DFT results

Ta2NbSi6 (C222), neutral Nb vacancy, 36-atom cell, from the pure elements / PET-OMat-S (machine-learned potential) / defect formation enthalpy ΔH_f 3.99 eV
BaSrBi3Sb3 (P-4m2) / LDA (VWN) / DOS near E_F (about ±0.4 eV) 0.580 states/eV per atom
V2MnFe (P4/mmm), (110) slab, 4.0 Å slab / LDA (remark: doubtful: it includes the strain energy of another functional's geometry) / surface energy 3.05 J/m²
Zn3S2Se (Cm) / PBE0 / calculated maximum gap around the Fermi energy 3.559 eV / calculated highest occupied to lowest unoccupied eigenvalue gap 3.559 eV
MoGeSi (I4mm), Mn_Mo center, 1-in-9 replacement / PBE / energy of substitution 1.00 eV
MnCoNi6 (P4/mmm) / r²SCAN / net magnetic moment μ 1.27 μB per atom
Nb2Se3 (P21/m) / PBEsol (remark: doubtful: it includes the strain energy of another functional's geometry) / E_f -0.91 eV/atom
TaSiC2 (P3m1), P_C center (next to 3 Si and 1 Ta), 1-in-18 replacement / MACE-MPA-0 (machine-learned potential) / energy of substitution -0.56 eV